At the r²SCAN level, Y5NiSe4 [I4/m] shows a bulk modulus of 72 GPa.

At the PET-OMat-S (machine-learned potential) level, cubic silver tantalate (on the lattice of KTaO3) shows a bulk modulus of 186 GPa.

At the r²SCAN level, MgPd2Ag [P4/mmm] shows a bulk modulus of 124 GPa.

According to PBEsol, Ba5P2OSe [P4/mmm] has a bulk modulus of 42 GPa.

According to PBEsol, ZnIn₂GeN₄ [I4̄2m, tetragonal] has a bulk modulus of 154 GPa.

According to PET-OMAD-S (machine-learned potential), Y₂ScInN₄ [Cmmm, orthorhombic] has a bulk modulus of 168 GPa.

According to PBEsol, Nb₆WSi [Pm3̄, cubic] has a bulk modulus of 204 GPa.

At the r²SCAN level, SrCd₂Sn₂ [P2₁/m, monoclinic] (on the lattice of SrZn2Sn2) shows a bulk modulus of 90 GPa.

At the PET-OMAD-S (machine-learned potential) level, HgZn₃S₃Se [P3m1, trigonal] shows a bulk modulus of 66 GPa.

According to r²SCAN, CrRh [R-3m] (remark: not the ground state; doubtful) has a bulk modulus of 286 GPa.

At the PBEsol level, Sc4NO3 [Pm-3m] shows a bulk modulus of 201 GPa.

At the PET-OMat-S (machine-learned potential) level, Co₅Pd₂Ni₅ [C2/m, monoclinic] shows a bulk modulus of 181 GPa.

At the r²SCAN level, Pt₂CuAl₄ [C2/m, monoclinic] shows a bulk modulus of 144 GPa.

At the PBEsol level, RuPd₃Co₂Si₃ [Amm2, orthorhombic] shows a bulk modulus of 211 GPa.

According to SevenNet-0 (machine-learned potential), BaSrSn₂H₁₂ [R3̄m, rhombohedral] has a bulk modulus of 33 GPa.

According to MACE-MPA-0 (machine-learned potential), Nb2VW [P4/mmm] has a bulk modulus of 195 GPa.

According to PET-OMat-S (machine-learned potential), K2GaH5 [P4/mmm] has a bulk modulus of 19 GPa.

At the PBEsol level, Cs₂Zn₂SbP [P6̄m2, hexagonal] shows a bulk modulus of 31 GPa.

According to r²SCAN, Cu₂HgSnSeS₂Te [Cm, monoclinic] has a bulk modulus of 61 GPa.

At the PBEsol level, K₂PdS₂ [Cmc2₁, orthorhombic] shows a bulk modulus of 36 GPa.

At the PBEsol level, MgZn₃S₂Se₂ [Cmm2, orthorhombic] shows a bulk modulus of 66 GPa.

At the MACE-MPA-0 (machine-learned potential) level, AuCu₂Al [P4/mmm, tetragonal] shows a bulk modulus of 141 GPa.

At the MACE-MPA-0 (machine-learned potential) level, Ag₄ScGaB₂S₈ [C2, monoclinic] shows a bulk modulus of 66 GPa.

At the PET-MAD-S 1.6 (machine-learned potential) level, Pd₂Pb [P6₃/mmc, hexagonal] shows a bulk modulus of 112 GPa.

According to r²SCAN, Mg₃HfAu₄ [P4/mmm, tetragonal] has a bulk modulus of 98 GPa.

According to PET-OMat-S (machine-learned potential), Rh₈Ga [I4/mmm, tetragonal] has a bulk modulus of 225 GPa.

At the PET-OMat-S (machine-learned potential) level, Ti₃NbMn₄ [C2/m, monoclinic] shows a bulk modulus of 173 GPa.

According to PET-MAD-S 1.6+D3(BJ) (machine-learned potential), ZrSSe [Pmn2₁, orthorhombic] has a bulk modulus of 35 GPa.

At the rVV10 level, Cu₂RhI₆ [R3̄, rhombohedral] shows a bulk modulus of 27 GPa.

According to r²SCAN, TaPtCoZn [F4̄3m, cubic] (remark: not the ground state) has a bulk modulus of 208 GPa.

At the MACE-MPA-0 (machine-learned potential) level, Ni₅CuSi₄ [P4/mmm, tetragonal] shows a bulk modulus of 169 GPa.

At the r²SCAN level, BaSiV₂O₈ [P3̄m1, trigonal] shows a bulk modulus of 88 GPa.